a parallel bilayer of Bi2Se3 on InSe in AbbA CaBcA stacking, sites lettered from the bottom, anions in capitals, strained to a common lattice | r2SCAN+rVV10 (remark: not checked against measurements) | energy relative to AbbA BcAbC stacking: -2.19 meV per unit cell | interlayer distance between facing atomic planes: 3.006 Å | electrostatic potential of the top vacuum region relative to the bottom one: -0.5 mV | frequency of the shearing vibration between rigid layers: 12.0 cm-1 | LB mode frequency (rigid-layer approximation): 21.2 cm-1 | electron transfer between the layers (positive when the upper layer gains electrons): 0.52 ×10¹² cm⁻²